Simulation summary

An N atom (in C6H18N3Ti; bonded to 2 C and Ti, and to Ge of the surface) of the adsorbed product of the step Ti(NMe2)4 → Ti(NMe2)3* + NMe2* on bare Ge(100), with buckled dimers (p(2×2)) (coverage 0.78 per nm²) was studied in PBEsol ΔSCF on r2SCAN+rVV10 geometries (remark: not checked against measurements; the product may have lower forms), where its N 1s XPS chemical shift vs. N bonded to 2 C and Ti in gas-phase Ti[N(CH3)2]4 equals 0.95 eV.

Within RPBE, the bcc W Σ9(114)[11̄0] symmetric tilt grain boundary containing interstitial O (GB doped with 1 O per 0.21 nm², tension along z (GB normal) at 0 K, εxx = εyy = 0, 34-site bicrystal, min. width 4.5 Å, inter-GB distance 13 Å, εzz referred to the undoped bicrystal length, σzz > 0 for tension) (remark: not fully relaxed) is found to have a normal component of stress at 18% extension of 14.5 GPa and a normal component of stress at 21% extension of 14.9 GPa.

An O atom (bonded to 1 In and 3 Zn; 2.69 Å from the defect) at an O vacancy holding two H (charge 0; as two H on metals; the missing O was bonded to 2 In and 2 Zn; nearest metals Zn at 2.1 Å, Zn at 2.1 Å, In at 2.2 Å, In at 2.8 Å and Zn at 3.2 Å) in amorphous oxide of In and Zn in the atomic ratio 1:5 was studied in HSE06 on r2SCAN geometries (remark: such values missed their lab check; a learned potential made the glass; the sign means little, as η is near 1), where its nuclear quadrupole coupling constant C_Q of ¹⁷O equals -1.55 MHz.

Within binary-encounter-Bethe (BEB) theory on Hartree-Fock orbitals with an ωB97M-V threshold, gaseous SbMe2(NEtMe) (name: (ethylmethylamido)dimethylantimony) (remark: not checked against measurements) is found to have a position of the maximum in the electron ionisation cross-section of 70 eV.

diffusion of the interstitial O along the (101)[010] symmetric tilt grain boundary in θ-CuAl2 was studied in PBEsol (remark: not checked against measurements; a lower structure of the clean boundary exists), where its segregation energy of the defect from the CuAl₂ lattice interior (negative = trapped at the boundary) equals -0.51 eV.

Within LAK on r2SCAN geometries, a Zn atom (bonded to 4 O; 3.20 Å from the defect) at interstitial H (charge -1; as a hydroxyl; nearest metals Zn at 2.2 Å, Ga at 2.2 Å, In at 2.7 Å, Zn at 2.8 Å and Ga at 3.1 Å) in amorphous oxide with a metal composition of In:Ga:Zn = 1:2:1 (remark: such values missed their lab check; a learned potential made the glass; metals trap two of the electrons, and in HSE06 such forms are almost never as stable as charge +1) is found to have a C_Q(⁶⁷Zn) of 24.5 MHz.

A carbon interstitial defect in ordered In₀.₂₅Al₀.₇₅As in P4̄3m (ordered alloy, elemental reference states for all atomic chemical potentials) was studied in HSE06 (remark: a lower state may be missing; not checked against measurements), where its defect formation energy E^f for a mid-gap Fermi level equals 4.53 eV, its defect charge state q (EF at midgap) equals 0.00 e, its E_f(q = +1, EF = E_VBM) equals 3.64 eV, its E_f(q = 0, EF = E_VBM) equals 4.53 eV, its E_f(q = -1, EF = E_VBM) equals 5.91 eV and its E_f(q = -2, EF = E_VBM) equals 7.92 eV.

Within DD-r2SCAN, calcium on the gallium site adjacent to iron on the gallium site in wurtzite GaN (lowest-energy structure taken separately for each charge) (remark: not checked against measurements) is found to have a defect relaxation volume in charge state +1 at EF = E_VBM of 11.6 Å^3, a ΔV_rel (q = +1, EF = EC) of 17.6 Å^3, a strain derivative of the defect formation energy, dE_f/dε, for biaxial tension in the (001) plane, q = +1, EF at the VBM of -314 meV/%, a strain derivative of the defect formation energy for uniaxial stress along [100] (tensile strain positive), charge state +1, EF at the VBM, minimum over defect orientations of -112 meV/% and a strain coefficient of the formation energy (tension positive) for uniaxial loading along [100] with free lateral relaxation, most positive over orientations, charge +1, Fermi level at EV of -103 meV/%.

An In atom (bonded to 6 O; 2.82 Å from the defect) at interstitial H (charge +1; as a hydroxyl; nearest metals Ga at 2.3 Å, In at 2.8 Å, Ga at 3.0 Å, Zn at 3.1 Å and Ga at 3.2 Å) in amorphous In-Ga-Zn oxide (In:Ga:Zn = 1:4:1) was studied in HSE06 on r2SCAN geometries (remark: such values missed their lab check, which had only other elements; a learned potential made the glass; includes a lasting rearrangement of the glass), where its indium-115 quadrupolar coupling C_Q equals 294 MHz.

An O atom (bonded to 1 In and 2 Ga; 2.35 Å from the defect) at an O vacancy (charge +2; the missing O was bonded to 1 In and 2 Ga; nearest metals Ga at 2.4 Å, In at 2.5 Å, Ga at 2.5 Å, Zn at 2.9 Å and Zn at 3.3 Å) in amorphous oxide with a metal composition of In:Ga:Zn = 1:3:2 was studied in LAK on r2SCAN geometries (remark: such values missed their lab check; a learned potential made the glass), where its nuclear quadrupole coupling constant C_Q of ¹⁷O equals 5.19 MHz.

the vapor-phase conversion of HfCl₄ to Hf(CH₃C(O)O)Cl₃ by protonolysis with CH₃C(O)OH (byproduct HCl) was studied in CCSD(T)//ωB97X-D3(BJ) (remark: the same calculation in ωB97M-V missed its lab check on activation energies; its basis overbinds saddles with such heavy atoms, so the barrier is probably too low), where its enthalpic barrier at 298 K from infinitely separated reactants along the singlet reaction path equals -13.5 kJ mol⁻¹.

Within r2SCAN+rVV10, a shorted capacitor of wurtzite AlN (0001) between Ru(0001) electrodes (8 cation planes thick, hcp Ru strained to fit the film, abrupt single-domain model, with 1 N added for each outermost cation at its top interface, polarized away from the top interface, at the interface that the polarization points away from) (remark: not checked against measurements) is found to have an areal density of N-N bonds of 8.0 per nm², a shortest length of N-N bonds of 1.42 Å and a mean length of N-N bonds of 1.42 Å.

Al(CH₃)₂ on the Al/Co-terminated (110) surface of CoAl at an initial PF₃ coverage of 3.3 nm⁻² (0.91 nm² surface supercell) was studied in RPBE//rev-vdW-DF2 (remark: the same calculation in rev-vdW-DF2 missed its lab check on clean surfaces; an adsorbed state may be short-lived), where its formation energy with Al(s), CH₄(g) and H₂(g) as reference states equals 1.09 eV and its adsorption energy relative to that on the clean surface (positive = destabilized) equals 0.53 eV.

Iron on the hafnium site in hafnon (HfSiO₄) (charge -2, spin 2, about D2d symmetry, nucleus: Si with 4 O at 1.60 to 1.64 Å, 3.6 Å from the atom with the most spin, mean of 4 alike) was studied in HSE06 (remark: the isotropic part lacks core polarization), where its isotropic hyperfine constant a(²⁹Si) equals -2.52 MHz and its b(²⁹Si) (A∥ = a + 2b) equals -0.45 MHz.

The reaction NH3(g) → NH2* + H* (dissociative adsorption) at two bonded surface atoms (bare C and bare C) on otherwise hydrogen-terminated diamond(110) (surface cell area 1.07 nm²) was studied in HSE06-D3(BJ)//r2SCAN+rVV10 (remark: not checked against measurements), where its E_ads before reaction (negative = bound) equals -0.24 eV and its E(product) − E(separated reactants) equals -2.14 eV.

Within PBEsol ΔSCF on r2SCAN+rVV10 geometries, an I atom (bonded to Ti, and to Ir of the surface) of intact adsorbed TiI4 on pristine iridium (111) substrate (0.98 nm⁻² coverage) (remark: not checked against measurements; partly dissociated, with a bond stretched by over 18%; at best metastable, as a reacted form is lower) is found to have a core-level I 3d5/2 binding-energy shift (relative to I bonded to Ti in gaseous titanium tetraiodide, after adding the adsorbate-free surface's work function) of -1.02 eV.

Within r2SCAN, a periodically ordered alloy containing 1 Si_In per 8 In lattice sites in InP in F4̄3m (charge-neutral In₇SiP₈ cell with F4̄3m symmetry, sheared on the (111) plane in the [112̄] direction, remaining stresses relaxed to zero) is found to have a length of the most stretched In–P bond at 0% shear strain of 2.597 angstrom, a length of the most stretched In–P bond at 1.4% shear strain of 2.598 angstrom, a length of the most stretched In–P bond at 3.5% shear strain of 2.599 angstrom, a length of the most stretched In–P bond at 7% shear strain of 2.598 angstrom, a length of the most stretched In–P bond at 10.5% shear strain of 2.598 angstrom and a length of the most stretched In–P bond at 14% shear strain of 2.605 angstrom.

an antiparallel bilayer of CdI₂-type ZnCl₂ on HfS₂ with AbC AcB stacking (stacking listed bottom to top, anions in uppercase, layers strained to a common in-plane lattice constant) was studied in rev-vdW-DF2 with spin-orbit coupling (remark: not checked against measurements), where its calculated band gap Eg equals 1.02 eV.

An N atom (bonded to 2 C and Si, and to In of the surface; one of 2 alike) of intact adsorbed SiMe2(NMe2)2 on bare (111) slab of bixbyite-phase In₂O₃ (0.56 nm⁻² coverage) was studied in PBEsol ΔSCF on r2SCAN+rVV10 geometries (remark: not checked against measurements), where its nitrogen 1s core-level shift (CLS) vs. the N atom with 2 C and one Si as nearest neighbours in the free SiMe2(NMe2)2 molecule equals 1.14 eV.

Within HSE06 (partly with r2SCAN force constants) + T-matrix and Boltzmann transport, copper on the silicon site in 4H-SiC (4H, hex. Si site, net charge -2, 1 unpaired spin, 1E+20 defects/cc, excl. free-carrier scattering, orientation avg.) (remark: the same calculation in r2SCAN missed its lab check on dopants that give free carriers; the defect's scattering is probably a little low; leaves out scattering by the defect's spin or reorientation; rough, as its electronic state depends on the k-points) is found to have a suppression of the phonon thermal conductivity at 300 K of 66 % and a 300 K thermal resistivity rise due to defects of 4.1 m K/kW.

Within rev-vdW-DF2, an adsorbed Bi monomer on the clean (001) surface of beta-Mo₂N is found to have a closest Mo separation at the energetically most favourable adsorption site of 2.91 angstrom, a Δz from the clean surface's topmost atom, at the most stable binding site of 1.79 angstrom, a Bader charge q in the most favorable site of -0.25 e and a Hirshfeld spin moment (absolute value) of the adsorbed atom at its global-minimum adsorption site of 0.00 Bohr magnetons.

Magnesium on the zinc site in zincblende ZnTe (neutral charge state, defect density 1×10²⁰ cm⁻³) was studied in HSE06 (partly with r2SCAN force constants) + T-matrix and Boltzmann transport (remark: the same calculation in r2SCAN missed its lab check; the change in the bonds probably reaches beyond the atoms calculated), where its suppression of the phonon thermal conductivity at 300 K equals 10 % and its 300 K thermal resistivity rise due to defects equals 6.2 m K/kW.

peracetic acid oxidation of the Ge-H bond of the germanium model cluster Ge(GeH₃)F₂-H in water (explicit solvation by 3 extra waters, 1 molar etchant, oxidation in more than one elementary step) was studied in ωB97M-V/C-PCM//B3LYP-D4 (remark: this method missed its lab check; the change with temperature is unreliable; probably too high, as this functional overestimates saddles with a long O-O bond; ωB97M-V's barriers for Ge and SiGe are far above those from measured etch rates), where its log10 of the Eyring rate constant per bond (s⁻¹) at 80 °C and 1 M etchant equals -8.1.

the aqueous cleavage of the Si-Si bond of Si(SiH3)2F-SiH3 (a cluster model of silicon) by OH⁻ with N(CH3)4⁺ (3 further explicit waters, etchant at 1 mol/L, its parts already together, associative path) was studied in B3LYP-D4/C-PCM (remark: this method missed its lab check), where its ΔG at 25 °C from the lower to the upper of the two points defining the ωB97M-V barrier equals 29.0 kJ mol⁻¹.

(CH₃)₂NNH₂* dissociating to CH₃N(CH₂)NH₂* + H* on Ru(0001) at 3.1 Me-amd/nm² (1.59 nm² cell, Me-amd: N,N'-dimethylacetamidinate) was studied in optB88-vdW//rev-vdW-DF2 (remark: the same calculation in rev-vdW-DF2 missed its lab check on clean surfaces' barriers), where its activation energy from the adsorbed reactant equals 0.67 eV.

Within r2SCAN-D4/SMD//B3LYP-D4, the aqueous cleavage of the Sc-O bond of Sc(OH)F(H2O)-OSc(OH)2(H2O) (a cluster model of Sc2O3) by H2O2 (keeping its O-O bond) (3 further explicit waters, etchant at 1 mol/L, a path on which the metal first binds the new group) (remark: this method missed its lab check; the metal has fewer neighbors than in many solids, so may react far more easily than its film; the metal may hold too few waters; ωB97M-V's barriers on metals are below measured ones; forms with a further bridge, which can be much lower, were left out) is found to have a ΔG‡ at 25 °C (maximum rise in G from the reactants or any prior on- or off-path minimum) of 39.4 kJ mol⁻¹ and a log10 of the Eyring rate constant per bond (s⁻¹) at 25 °C and 1 M etchant of 5.9.

Se on Si's site next to Te on Si's site in diamond cubic Si in Fd-3m (net spin 0 μB at charge +2 and 1 μB at charge +1) was studied in r2SCAN, where its ΔQ in the one-dimensional configuration coordinate diagram (+2/+1) equals 0.94 amu^½ Å and its largest atom displacement on changing charge state, +2/+1 equals 0.09 angstrom.

An O atom (bonded to 2 In and 1 Zn; to 3 In and 1 Zn without the defect; 2.21 Å from the defect) at interstitial H (charge -1; as H on metal; nearest metals In at 1.8 Å, In at 2.2 Å, Zn at 2.8 Å, In at 3.2 Å and Ga at 3.4 Å) in amorphous oxide with a metal composition of In:Ga:Zn = 3:2:1 was studied in LAK on r2SCAN geometries (remark: such values missed their lab check; a learned potential made the glass; usually not the lowest form at this charge), where its nuclear quadrupole coupling constant C_Q of ¹⁷O equals 5.19 MHz.

Within PBEsol ΔSCF on r2SCAN+rVV10 geometries, a surface Al atom (bonded to 3 N, and to C of the adsorbate; 1.7 Å below the adsorbate-free surface's top heavy atom) beside intact adsorbed InMe3 on AlN(0001), with three F for every four top Al atoms (coverage 1.00 per nm²) (remark: its lab check passed, but had no case like this; the slab has an unscreened polarization field; partly dissociated, with a bond stretched by over 18%; the slab's own field lowers the top's lines by roughly 0.55 eV against the substrate's; its calibration, in a metal, may not carry over; at best metastable, as a reacted form is lower; a bond of the surface opens) is found to have a binding energy Eb of the aluminum 2p3/2 level with respect to the vacuum level of the surface without adsorbates (calibrated to one measured line) of 79.21 eV.

An O atom (neighbours Zn at 2.05 Å (which has 5 O), In at 2.07 Å (5 O), In at 2.20 Å (5 O), In at 2.38 Å (6 O); 3.78 Å from the defect) at an O vacancy (charge 0; the missing O was bonded to 3 In and 1 Zn; nearest metals Zn at 1.8 Å, In at 1.8 Å, In at 2.5 Å, In at 2.7 Å and Zn at 3.8 Å) in amorphous oxide of In and Zn in the atomic ratio 2:1 (spectral broadening 1 eV, measured ZnO peak used as the energy calibration standard) was studied in r2SCAN with half a core hole (remark: such values missed their lab check; a learned potential made the glass), where its photon energy at which the O K-edge absorption cross section first reaches 0.25 Mb equals 530.96 eV, its O K-edge absorption centroid position in the 528–548 eV window equals 538.10 eV, its O K-edge XANES peak energy (peak 1 of 3) equals 534.8 eV, its O K-edge photoabsorption peak location (no. 2 of 3) equals 537.7 eV and its photon energy at the 3rd of 3 O K-edge absorption maxima equals 539.5 eV.

Within HISS, cobalt on the aluminum site in α-Al₂O₃ (N↑ − N↓ equivalent to 3 μB at q = -1 and 2 μB at q = -2) (remark: such values missed their lab check) is found to have a vertical emission energy for radiative capture of an electron by the defect in charge state -1 of 0.91 eV, a vertical photoionization energy for electron emission from charge state -2 of 3.24 eV, a vertical photoluminescence energy for hole capture at charge -2 of 6.21 eV and a vertical optical ionization energy, hole to the valence band, initial charge state -1 of 8.53 eV.

a polar o-phase (Pca21) Hf₀.₅Zr₀.₅O₂ (001) film with 6 layers of metal ions and vacuum on both sides (polar axis c, Hf and Zr in alternate planes, 1×2 cell, with 2 × (OH⁻ added on the positive face and H⁺ added on the negative face), doped with 1 La for Hf and 1 F for O per 53 Å² cell, dopants in the outermost cation layer at the polarization's positive face) was studied in PBEsol on r2SCAN+rVV10 geometries (remark: the same calculation in r2SCAN+rVV10 missed its lab check; includes a lasting rearrangement of the host with the dopants in the middle; includes a rearrangement of a face with the dopants in the middle), where its E_seg vs. slab center (negative favors segregation) equals -1.333 eV per La.